Simulation summary

## single Si adatom on clean GaAs(110)
GGA-PBEsol results
remark: not checked against measurements; the adatom is metastable, as it's lower once it enters or rearranges the surface
energy change on adsorbing an isolated atom on the surface (negative if bound): -3.194 eV

## a single C adatom on Rh(100)
r²SCAN+rVV10 results
remark: not checked against measurements; the program warned about an electronic state
energy change on adsorbing an isolated atom on the surface (negative if bound): -8.187 eV

## a single Pt adatom on Os(0001)
r²SCAN+rVV10 results
remark: this method missed its lab check on metal adatoms
energy change on adsorbing an isolated atom on the surface (negative if bound): -5.873 eV

## single Si adatom on clean TiC(100)
rev-vdW-DF2 results
remark: not checked against measurements
energy change on adsorbing an isolated atom on the surface (negative if bound): -4.048 eV

## a single B adatom on Mo(211)
RPBE results
remark: not checked against measurements
energy change on adsorbing an isolated atom on the surface (negative if bound): -5.884 eV

## a single Co adatom on two layers of pseudomorphic Ru on Pt(111)
r²SCAN+rVV10 results
remark: this method missed its lab check on metal adatoms; the added element's arrangement is assumed
energy change on adsorbing an isolated atom on the surface (negative if bound): -3.974 eV

## a single In adatom on monolayer 1T-HfS2
GGA-PBEsol results
remark: the same calculation in r2SCAN+rVV10 missed its lab check on metal adatoms
energy change on adsorbing an isolated atom on the surface (negative if bound): -2.507 eV

## single H adatom on the Al(110) surface
RPBE results
remark: not checked against measurements
energy change on adsorbing an isolated atom on the surface (negative if bound): -2.316 eV

## single V adatom on clean InP(110)
HSE06+D3(BJ)//r²SCAN+rVV10 results
remark: the same calculation in r2SCAN+rVV10 missed its lab check on metal adatoms; the adatom is metastable, as it's lower once it enters or rearranges the surface; it lies within the top layers, so is no ordinary adatom; functionals disagree on its spin
energy change on adsorbing an isolated atom on the surface (negative if bound): -3.056 eV

## isolated Co adatom on Ti(0001) under 3% biaxial compressive strain
r²SCAN+rVV10 results
remark: this method missed its lab check on metal adatoms; probably depends on the cell's size; functionals disagree on its spin; the clean slab's structure differs between functionals
energy change on adsorbing an isolated atom on the surface (negative if bound): -4.313 eV

## single Co adatom on the Cu(100) surface alloy with 25 at.% Zn in the outermost layer
r²SCAN+rVV10 results
remark: this method missed its lab check on metal adatoms; the added element's arrangement is assumed
energy change on adsorbing an isolated atom on the surface (negative if bound): -3.380 eV

## single Nb adatom on the W(110) surface
r²SCAN+rVV10 results
remark: this method missed its lab check on metal adatoms
energy change on adsorbing an isolated atom on the surface (negative if bound): -6.407 eV